- PdV6 [R-3, no. 148]: PBE calculated band gap 0.0 eV
- NaHg2O2Cl [Cccm]: r²SCAN+rVV10 formation energy -1.0 eV/atom
- mercuric sulfate (HgSO4) [C2/c, no. 15]: r²SCANh calculated smallest valence-to-conduction band separation at the same k-point 3.58 eV, density ρ 6.04 g/cm^3, energy above the lowest-energy combination of other phases 63 meV/atom; vs lab value: HgSO4 (Pmn21): density 6.47 g/cm³
- SrRaI4 [Pmn2_1, no. 31]: HSEsol total magnetic moment per atom 0.0 μB/atom
- CsTlSnBr6 [P42/mmc]: HSEsol total magnetic moment per atom 0.0 μB/atom
- MgRb2I4 [I4/mmm, no. 139]: r2SCAN density ρ 3.78 g/cm^3, energy above the lowest-energy combination of other phases 36 meV/atom, cohesive energy 2.66 eV/atom
- L10 PdCr: r2SCAN formation energy -0.1 eV/atom
- Al4CuMn3 [I4/mmm, no. 139]: r2SCAN density ρ 5.15 g/cm^3, energy above the lowest-energy combination of other phases 24 meV/atom, cohesive energy 3.77 eV/atom, D(E_F) 0.42 per eV per atom